Simulation summary

SrGeTeO6 (P312) by r2SCAN meta-GGA → computed direct gap Eg^dir 4.20 eV
Al₄V₂O₉ (aluminum vanadium oxide) (No. 165) by r2SCANh → computed direct gap Eg^dir 1.83 eV, calculated density 4.35 g/cm3, energy relative to competing phases 36 meV atom⁻¹